First-principles data

The (11-20) surface of MnCoS2 (R-3m) (5.3 Å film) was studied in DFT-PBE, where its vacuum work function equals 4.32 eV.
ruthenium cobalt silicide (RuCoSi₂) (P4/mmm) was studied in DFT-PBEsol, where its elastic stiffness constant C33 equals 444.9 GPa and its elastic stiffness constant C44 equals 78.74 GPa.
Within DFT-PBE, neutral interstitial Al (Alᵢ) in B3 aluminum phosphide (32-atom cell, Al-rich) (remark: doubtful: it includes the strain energy of another functional's geometry) is found to have an energy of formation of 3.94 eV.
Within DFT-PBE, a (110)-oriented surface of intermetallic CoCu₂ (Fm3̄m) (7.8 Å film) is found to have an electron spin polarization in an energy window around EF of -65.73 % and a largest atomic spin magnetic moment of 1.823 Bohr magnetons.
A 2D slab of TiHfN₂Cl₂ (Pmm2) (1 layer) was studied in PBE+D3(BJ) (remark: doubtful), where its ionization potential (IP) equals 6.00 eV.
Within PW91, cadmium zinc oxide (CdZn₂O₃) (P6₃mc) is found to have a calculated largest energy gap near the Fermi level of 0.207 eV and a calculated E_LUMO − E_HOMO of 0.207 eV.
Within DFT-PBE, CsKSe3 (Cmc21) is found to have a bulk elastic modulus of 12 GPa.
A (112̄0)-oriented surface of intermetallic TiIn (P6̄m2) (9.3 Å film) was studied in DFT-r2SCAN (remark: doubtful), where its vacuum work function equals 3.82 eV.